First-principles data

In experiments on MnO2 (pyrolusite, P42/mnm), the density is 5 g/cm³ (specific gravity). r2SCAN+U predicts that MnO$_{2}$ in P2/m has a ρ$_{calc}$ of 4.72 g/cm3.